First-principles data

formula  space group  theory  cell volume per atom [A^3/atom]
rhombohedral Al3NiPt2  R3m  SevenNet-l3i5 (machine-learned potential)  17.0